When AgZr₃Te₆ (space group P3̄1m, no. 162) is calculated with DFT (r2SCAN), the net magnetic moment is 0.00 μB per atom.

When SmZrO₂N (space group Pmn2₁, no. 31) is calculated with hybrid DFT (HSE06) (remark: 4f levels left out), the calculated least direct gap is 3.82 eV.

We ran hybrid DFT (HSE06) on CdIn₄Sb₄S (space group R3m, no. 160) and found that its calculated least direct gap is 0.29 eV and its calculated band gap with spin-orbit coupling is 0.00 eV.

When Mo₂Au₂CO₂ (space group R3̄m, no. 166) is calculated with DFT (r2SCAN), the volume is 13.2 Å³ per atom.

We ran DFT (r2SCAN) on Sr₂Cd₂P₂Se (space group R3̄m, no. 166) and found that its electronic permittivity by r2SCAN is 7.68.

We ran hybrid DFT (HSE06) on CuV₃O₉ (space group P6̄c2, no. 188) and found that its calculated band gap is 2.23 eV.

We ran DFT (r2SCAN) on Cs₃Na₂Ti₈O₁₈ (space group Pm, no. 6) (remark: the magnetic order is undecided) and found that its net magnetic moment is 0.03 μB per atom.

When Ba₅Sc₂NbO₉Br₂ (space group P4mm, no. 99) is calculated with r2SCAN+rVV10, the mean surface energy of the equilibrium shape is 0.43 J/m², the share of the equilibrium shape on its main form of face is 72 %, the flatness of the equilibrium shape is 4.56, the elongation of the equilibrium shape is 1 and the formation energy of a 5 nm particle is -3.141 eV per atom.